Simulation summary

crystal	space group	system	functional	result
L12 Pt3Cd	-	-0.8% biaxial strain in the (001) plane	GAM	cell volume per atom 16.8 Å3/atom
ordered Cd0.5Hg0.5Te	No. 160	-	HSE	theoretical bandgap energy 0.52 eV
In3Ga3Sb4As2	P3m1	-	PET-MAD-S 1.6+D3(BJ) (machine-learned potential)	G_VRH 25.46 GPa; Hill Young's modulus EH 65.43 GPa; elastic constant C11 84.95 GPa; elastic constant C12 35.12 GPa; elastic constant C13 27.28 GPa; elastic constant C33 108.0 GPa
lithium lanthanum antimonide Li3LaSb2	No. 164	-	SevenNet-l3i5 (machine-learned potential)	minimum optical phonon frequency ω_min at the Γ point (imaginary modes negative) 68.74 cm^-1